First-principles data

According to RPBE, a Ru substitutional in hcp cobalt (#194) has a solute local moment of 0.5 Bohr magnetons and a ΔM_tot (defective minus pristine cell) of -1.4 Bohr magnetons.